Q: What does DFT (PBEsol) give for elpasolite caesium silver antimony chloride ((110) in-plane biaxial strain of -1%)?
A: The ε_s is 12.5.

As measured, Li2MoO4 (R-3) has a static permittivity of 5.5 (ceramic, microwave frequency).
Task: estimate the DFT (PBEsol) result for Li₂MoO₄ (lithium orthomolybdate) (Fd3̄m, No. 227).
Answer: ε_s 10.8